First-principles data

## germanium vacancy close to the Ge(001)/SiO2 interface, 0.8 Å into the Ge from interface 1, at a site bonded to 2 Ge + 2 O
TASK results
remark: one site in one model; shallow levels aren't counted; the defect moves or rebonds away from this site; includes a wider rearrangement of the stack; the carrier is trapped on other atoms nearby
stable charge with the Fermi level at the VBM of Ge: 0.00 e
stable charge with the Fermi level at the CBM of Ge: -3 e

## near-interface H interstitial in GeO2/Ge(110), 7.7 Å into the Ge from interface 1, bonded to 2 Ge at charge +1, bonded to 1 Ge at charge -1
hybrid DFT (HSE06) results
remark: one site in one model; shallow levels aren't counted; its depth differs with its charge
stable charge with the Fermi level at the VBM of Ge: 1 e
stable charge with the Fermi level at the CBM of Ge: -1 e

## a Ge vacancy near the interface of HfO2 on Ge(001), 0.5 Å into the Ge from interface 1, the upper (001) face of Ge against HfO2, at a site bonded to 2 Ge + 2 O
DFT (r2SCAN) results
remark: one site in one model; shallow levels aren't counted; includes a wider rearrangement of the stack
stable charge with the Fermi level at the VBM of Ge: 0.00 e
stable charge with the Fermi level at the CBM of Ge: -1 e